{"compound": "Ra2CrN3", "space_group": "P-1", "method": "r2SCAN", "calculated least direct gap with spin-orbit coupling [eV]": 0.90}
{"compound": "K₃Tl₃ZrO₈", "space_group": "R3̄m", "method": "r2SCAN", "calculated least direct gap with spin-orbit coupling [eV]": 1.47}
{"compound": "C₂₀H₂₀AgF₆N₄Sb", "space_group": "I4̄", "method": "r²SCAN+rVV10", "calculated least direct gap with spin-orbit coupling [eV]": 2.84}
{"compound": "W₂MoSe₂S₄", "space_group": "P3m1", "method": "r²SCAN+rVV10", "calculated least direct gap with spin-orbit coupling [eV]": 0.53}
{"compound": "Cs₂BeSnSe₄", "space_group": "Fddd", "method": "r²SCAN+rVV10", "calculated least direct gap with spin-orbit coupling [eV]": 2.31}
{"compound": "mercury dichloride", "space_group": "Pnma", "method": "r²SCAN+rVV10", "calculated least direct gap with spin-orbit coupling [eV]": 3.16, "measured": "band gap 4.4 eV"}
{"compound": "Tl₃B₃Se₁₀", "space_group": "P1̄", "method": "r2SCAN", "calculated least direct gap with spin-orbit coupling [eV]": 1.59}
{"compound": "Ba₆AuP₃", "space_group": "P2₁/m", "method": "r²SCAN+rVV10", "calculated least direct gap with spin-orbit coupling [eV]": 0.25}
{"compound": "Sr₂LaInTe₄", "space_group": "P2/m", "method": "r²SCAN+rVV10", "calculated least direct gap with spin-orbit coupling [eV]": 0.69}
{"compound": "Ba₆TeSe₅", "space_group": "C2/m", "method": "r²SCAN+rVV10", "calculated least direct gap with spin-orbit coupling [eV]": 2.22}
{"compound": "CsC₂N₂I₃", "space_group": "Pmmn", "method": "r²SCAN+rVV10", "calculated least direct gap with spin-orbit coupling [eV]": 3.64}
{"compound": "Ba₂BiV₃O₁₁", "space_group": "P2₁/c", "method": "r2SCAN", "calculated least direct gap with spin-orbit coupling [eV]": 3.40}